Calculated properties

According to HSE06, SrCa2NAs in #123 has an electron effective mass m* of 0.19 mₑ.

At the LDA level, Cd3ZnS3Se in Pm shows an electron effective mass m* of 0.11 mₑ.